First-principles data

When the initial uptake of RuO4 after the inhibitor trimethoxy(phenyl)silane (100 Pa; a layer with a one-molecule gap in each cell wherever it stays) on bare TiN(100) substrate compared with an amorphous Si3N4 substrate exposing 4.3 NH2 and 4.3 NH sites per nm² (P_prec = 10 Pa) is calculated with transition-state theory on rev-vdW-DF2//r²SCAN+rVV10 (no better than guessing on published processes) (remark: this method missed its lab check on sticking probabilities; first steps on ideal surfaces, not a film's selectivity; one patch of a glass that a learned potential made; the limits are for a further step that takes 1 s or no time; the slab has a lower form; this approach missed its lab check on selectivity; uptake on TiN(100) may be too high), the lower limit of log10(uptake rate on TiN(100) / uptake rate on Si3N4) at 350 °C is 7.8 and the log10(r_TiN(100)/r_Si3N4) upper bound (350 °C) is 10.1.